Q: What does r2SCAN give for Pb2Cd(BO3)2 in C2/m?
A: The average Bader volume of Pb is 20.2 Å3, the average Bader volume of Cd is 13.7 Å3, the average Bader volume of B is 1.6 Å3 and the average Bader volume of O is 14.1 Å3.

Task: estimate the r2SCAN result for La2Ag3InAl4 in P-4m2.
Answer: average Bader volume of La 23.8 Å3, average Bader volume of Ag 28.7 Å3, average Bader volume of In 27.3 Å3 and average Bader volume of Al 14.4 Å3